Simulation summary

formula; system; method; remark; result
bcc Mo(110) / D023 Al3Zr(114) junction; lower crystal first, 16:2 ratio of surface cells, max. strain 1.9%, 15° between close-packed directions of adjacent crystals; RPBE; "the same calculation in r2SCAN missed its lab check; an idealized interface"; work of adhesion between the lower Mo and the upper Al3Zr 3.00 J/m²
the bcc Mo(110) / R-3m CaSi2(11-20) junction; listed from the bottom up, matched at 10:1 surface cells, strained by up to 1.4%, each crystal's close-packed rows turned from the last one's by 1°; RPBE; "the same calculation in r2SCAN missed its lab check; an idealized interface"; work of adhesion between the lower Mo and the upper CaSi2 2.31 J/m²
the CsCl-type NiAl(110) / 7 atomic planes of Ta-terminated rock-salt TaN(111) / CsCl-type NiAl(110) junction; listed from the bottom up, matched at 8:11:8 surface cells, strained by up to 2.4%, each crystal's close-packed rows turned from the last one's by 8° then 8°; DFT-r2SCAN; "this method missed its lab check; an idealized interface"; W_adh of the upper NiAl on TaN 4.04 J/m²
bcc Mo(110) / CrB-type HfAl(001) junction; listed bottom to top, 12:5 surface-cell match, strain ≤ 2.6%, close-packed rows parallel; DFT-PBEsol; "the same calculation in r2SCAN missed its lab check; an idealized interface"; work of adhesion between the lower Mo and the upper HfAl 4.05 J/m²
the N-terminated rock-salt TiN(111) / C11b MoSi2(110) junction; listed from the bottom up, matched at 7:3 surface cells, strained by up to 0.6%, each crystal's close-packed rows turned from the last one's by 19°; DFT-PBEsol; "the same calculation in r2SCAN missed its lab check; an idealized interface"; work of adhesion (WoA) at the bottom TiN/top MoSi2 interface 3.15 J/m²
the Ti-terminated rock-salt TiN(111) / L12 Al3Sc(111) junction; listed from the bottom up, matched at 4:1 surface cells, strained by up to 1.8%, close-packed rows parallel; DFT-PBEsol; "the same calculation in r2SCAN missed its lab check; an idealized interface"; work of adhesion (WoA) at the bottom TiN/top Al3Sc interface 4.05 J/m²
the C54 TiSi2(001) / fcc Rh(111) junction; listed from the bottom up, matched at 1:3 surface cells, strained by up to 1.3%, close-packed rows parallel, with a the shortest axis and c the longest; DFT-PBEsol; "the same calculation in r2SCAN missed its lab check; an idealized interface"; adhesion work Wa of Rh on underlying TiSi2 5.31 J/m²
hcp Ru(0001) / one sheet of h-BN / hcp Ru(0001) junction; listed bottom to top, matched 13:16:13 in surface cells, largest strain 1.4%, twist angles 14° then 14° between close-packed rows of neighbouring layers, using the sheet's zigzag rows; rev-vdW-DF2; "the same calculation in r2SCAN missed its lab check; an idealized interface; a layer is distorted or partly rebuilt"; work of adhesion (between the h-BN and the upper Ru) 0.89 J/m²
the fcc Rh(111) / 2 atomic planes of hcp Ru(0001) / fcc Rh(111) junction; listed from the bottom up, strained by up to 0.4%, close-packed rows parallel, the two leads aligned; DFT-r2SCAN; "this method missed its lab check; an idealized interface; it has moments that may be an artifact"; Dupré work of adhesion of the Ru/upper Rh interface 5.13 J/m²
hcp Ru(0001) / P-3m1 Pt2Al3(11-20) junction; listed bottom to top, 12:2 surface-cell match, strain ≤ 2.1%, close-packed rows parallel; DFT-r2SCAN; "this method missed its lab check; an idealized interface"; work of adhesion between the lower Ru and the upper Pt2Al3 3.51 J/m²
junction of (111)-oriented fcc copper with (001)-oriented B20-phase PtAl; lower crystal first, 17:4 ratio of surface cells, max. strain 1.9%, 6° between close-packed directions of adjacent crystals; DFT-r2SCAN; "this method missed its lab check; an idealized interface"; work of adhesion between the lower Cu and the upper PtAl 2.32 J/m²
Mo2N (fcc metal with ordered N in half of its octahedral holes)(001) / fcc Cu(111) junction; lower crystal first, 3:10 ratio of surface cells, max. strain 1.5%, 14° between close-packed directions of adjacent crystals; DFT-PBEsol; "the same calculation in r2SCAN missed its lab check; an idealized interface"; adhesion work Wa of Cu on underlying Mo2N 2.63 J/m²
fcc Rh(111) / 7 atomic planes of Ta-terminated rock-salt TaN(111) / fcc Cu(111) junction; bottom-up layer order, 12:9:13 surface meshes in the common cell, largest strain 1.2%, in-plane misorientation of close-packed rows 30° between layers 1 and 2 and 14° between layers 2 and 3; DFT-r2SCAN; "this method missed its lab check; an idealized interface; a layer is distorted or partly rebuilt; it has moments that may be an artifact; a lower structure may exist"; "Wad of the Rh(bottom)/TaN interface 5.90 J/m²; W_adh (TaN/upper Cu) 4.01 J/m²"
Cu(111)/NiSi(010) interface (fcc/MnP structure); lower crystal first, 16:3 ratio of surface cells, max. strain 2.4%, 9° between close-packed directions of adjacent crystals; RPBE; "the same calculation in r2SCAN missed its lab check; an idealized interface"; work of adhesion between the lower Cu and the upper NiSi 2.00 J/m²
C11b MoSi2(110) / 4 atomic planes of hcp Ti(0001) / C11b MoSi2(110) junction; bottom-up layer order, 3:7:3 surface meshes in the common cell, largest strain 0.6%, in-plane misorientation of close-packed rows 19° between layers 1 and 2 and 19° between layers 2 and 3; DFT-PBEsol; "the same calculation in r2SCAN missed its lab check; an idealized interface"; work of adhesion (W_adh) of the upper MoSi2 to the Ti interlayer 4.32 J/m²
fcc Rh(111) / 7 atomic planes of N-terminated WC-type TaN(0001) / fcc Rh(111) junction; layers given from bottom to top, coincidence supercell of 16:13:16 surface cells, strain ≤ 1%, close-packed directions rotated by 14° then 14° from one crystal to the next, leads in twin orientation; RPBE; "the same calculation in r2SCAN missed its lab check; an idealized interface"; W_adh (TaN/upper Rh) 1.59 J/m²
fcc Cu(111) / D022 Al3Hf(112) junction; lower crystal first, 15:3 ratio of surface cells, max. strain 3%, 11° between close-packed directions of adjacent crystals; DFT-PBEsol; "the same calculation in r2SCAN missed its lab check; an idealized interface"; work of adhesion between the lower Cu and the upper Al3Hf 2.99 J/m²
fcc Ir(111) / 4 atomic planes of CsCl-type RuAl(110) / fcc Ir(111) junction; listed from the bottom up, matched at 15:8:15 surface cells, strained by up to 2.2%, close-packed rows parallel, the two leads twinned; DFT-r2SCAN; "this method missed its lab check; an idealized interface; it has moments that may be an artifact"; W_adh (RuAl/upper Ir) 4.72 J/m²
the CsCl-type RhAl(110) / 7 atomic planes of Ta-terminated rock-salt TaN(111) / CsCl-type RhAl(110) junction; listed from the bottom up, matched at 8:12:8 surface cells, strained by up to 2.9%, each crystal's close-packed rows turned from the last one's by 7° then 7°; DFT-PBEsol; "the same calculation in r2SCAN missed its lab check; an idealized interface; a layer is distorted or partly rebuilt"; W_adh of the upper RhAl on TaN 3.92 J/m²
Rh(111) under a methylated silica monolayer that faces it with 4 methyl groups per Si8O12 cell; a model of a low-k dielectric; RPA; "not checked against measurements; an idealized interface; sensitive to the k-points"; adhesion energy 0.145 J/m²
bcc Mo(110) / Zr-terminated P6/mmm Zr4Al3(10-10) junction; listed bottom to top, 12:3 surface-cell match, strain ≤ 2.9%, close-packed rows parallel; DFT-r2SCAN; "this method missed its lab check; an idealized interface"; work of adhesion between the lower Mo and the upper Zr4Al3 3.81 J/m²
the bcc W(110) / Si-terminated fluorite CoSi2(111) junction; listed from the bottom up, matched at 12:7 surface cells, strained by up to 1.4%, each crystal's close-packed rows turned from the last one's by 24°; DFT-PBEsol; "the same calculation in r2SCAN missed its lab check; an idealized interface"; work of adhesion between the lower W and the upper CoSi2 4.07 J/m²
hcp Ru(0001) / L12 Ni3Si(111) junction; lower crystal first, 13:4 ratio of surface cells, max. strain 0.2%, 14° between close-packed directions of adjacent crystals; RPBE; "the same calculation in r2SCAN missed its lab check; an idealized interface"; work of adhesion between the lower Ru and the upper Ni3Si 3.23 J/m²
coincidence interface of C54 TiSi2(001) with two sheets of graphene; matched at 1:4 surface cells, rotated by 0.1°, graphene strained by -2.8% and -3.4%, with a the shortest axis and c the longest; RPBE+D4; "the same calculation in r2SCAN missed its lab check; an idealized interface; the partner is strained, as a thick film wouldn't be; a lower structure may exist"; "adhesion energy 0.33 J/m²; W_sep, each face keeping its interfacial atoms 0.52 J/m²"